Calculated properties

[r²SCAN] Ca5Ga4Al (P4/mmm): CIE 1976 lightness = 83, CIELAB a* = 6, yellowness (b*) = 6, CIELAB chroma C* = 9
[r2SCAN+U] MnIn2SbO8 (Cmmm): CIE 1976 lightness = 49, CIELAB a* = -3, yellowness (b*) = -1, CIELAB chroma C* = 3
[r²SCAN] Ti4Fe (I4/mmm): CIE 1976 lightness = 79, CIELAB a* = -1, yellowness (b*) = 0.00, CIELAB chroma C* = 1
[r²SCAN] ScPd3Ga2 (P6_3/mmc): CIE 1976 lightness = 68, CIELAB a* = 9, yellowness (b*) = -6, CIELAB chroma C* = 11
[r²SCAN] TiVSb (Pmmn): CIE 1976 lightness = 77, CIELAB a* = 1, yellowness (b*) = 0.00, CIELAB chroma C* = 1
[r²SCAN] La2PtZn3Ga4 (P-4m2): CIE 1976 lightness = 80, CIELAB a* = 0.00, yellowness (b*) = 3, CIELAB chroma C* = 3
[r²SCAN] TiRu6Si5 (Cmmm): CIE 1976 lightness = 73, CIELAB a* = 0.00, yellowness (b*) = -5, CIELAB chroma C* = 5
[r²SCAN] Nb6PdPt (Pm-3): CIE 1976 lightness = 85, CIELAB a* = -2, yellowness (b*) = -1, CIELAB chroma C* = 2
[r²SCAN] Mn2RuZnN (P4/mmm): CIE 1976 lightness = 78, CIELAB a* = 1, yellowness (b*) = 8, CIELAB chroma C* = 8
[r2SCAN+rVV10] La2RhAs2 (P6_3/mmc): CIE 1976 lightness = 67, CIELAB a* = 0.00, yellowness (b*) = 6, CIELAB chroma C* = 6
[r²SCAN] La5RhZn4 (P4/mmm): CIE 1976 lightness = 81, CIELAB a* = -5, yellowness (b*) = 0.00, CIELAB chroma C* = 5
[r²SCAN] Sc2MgZrC (P4/mmm): CIE 1976 lightness = 76, CIELAB a* = -6, yellowness (b*) = 4, CIELAB chroma C* = 7
[r²SCAN] Y3IrPt2Zn3 (P-62m): CIE 1976 lightness = 76, CIELAB a* = 9, yellowness (b*) = 6, CIELAB chroma C* = 11
[r²SCAN] TiMo2Al (F-43m): CIE 1976 lightness = 79, CIELAB a* = -2, yellowness (b*) = -2, CIELAB chroma C* = 3
[r²SCAN] Sr2Ga5Al3 (Ibam): CIE 1976 lightness = 81, CIELAB a* = 1, yellowness (b*) = -4, CIELAB chroma C* = 4
[r²SCAN] LaCuGeN (P4/nmm): CIE 1976 lightness = 62, CIELAB a* = 13, yellowness (b*) = 4, CIELAB chroma C* = 14
[r²SCAN] ScIrPdZn (F-43m): CIE 1976 lightness = 79, CIELAB a* = 2, yellowness (b*) = 12, CIELAB chroma C* = 12
[r²SCAN] La3RuAg2 (Immm): CIE 1976 lightness = 78, CIELAB a* = 6, yellowness (b*) = 2, CIELAB chroma C* = 6
[r²SCAN] Ti2MoCo (P4/mmm): CIE 1976 lightness = 81, CIELAB a* = -2, yellowness (b*) = 0.00, CIELAB chroma C* = 2
[r²SCAN] Sc2NiAl (P4/mmm): CIE 1976 lightness = 74, CIELAB a* = 1, yellowness (b*) = -1, CIELAB chroma C* = 2
[r2SCAN+rVV10] Ba3Zn2Bi4 (C2/m): CIE 1976 lightness = 74, CIELAB a* = -4, yellowness (b*) = -3, CIELAB chroma C* = 5
[r2SCAN+rVV10] Ti3Te2 (I4/mmm): CIE 1976 lightness = 72, CIELAB a* = 6, yellowness (b*) = 1, CIELAB chroma C* = 6
[r²SCAN] Pt12AgGa3 (P4/mmm): CIE 1976 lightness = 84, CIELAB a* = -2, yellowness (b*) = 3, CIELAB chroma C* = 4
[r²SCAN] Ti3NbC2As2 (P3m1): CIE 1976 lightness = 74, CIELAB a* = 0.00, yellowness (b*) = 0.00, CIELAB chroma C* = 1
[r²SCAN] Sc3RhC4 (Immm): CIE 1976 lightness = 72, CIELAB a* = -1, yellowness (b*) = 3, CIELAB chroma C* = 3
[r²SCAN] Fe2Al (I4/mmm): CIE 1976 lightness = 77, CIELAB a* = -1, yellowness (b*) = 3, CIELAB chroma C* = 3
[r2SCAN+rVV10] In4SbSe3 (I4/mmm): CIE 1976 lightness = 67, CIELAB a* = 2, yellowness (b*) = -8, CIELAB chroma C* = 8
[r²SCAN] Hf3NiIr2Ga2Al (Amm2): CIE 1976 lightness = 75, CIELAB a* = 5, yellowness (b*) = 0.00, CIELAB chroma C* = 5
[r²SCAN] Ca2Pt3CuSb4 (P-4m2): CIE 1976 lightness = 67, CIELAB a* = 8, yellowness (b*) = -4, CIELAB chroma C* = 9
[r²SCAN] Ni2GaAl (Fm-3m): CIE 1976 lightness = 65, CIELAB a* = 5, yellowness (b*) = -14, CIELAB chroma C* = 15
[r²SCAN] HfAu6Al (C2/m): CIE 1976 lightness = 83, CIELAB a* = 0.00, yellowness (b*) = 6, CIELAB chroma C* = 6
[r²SCAN] Mo2Pd3Pt4 (C2/m): CIE 1976 lightness = 86, CIELAB a* = -3, yellowness (b*) = -2, CIELAB chroma C* = 3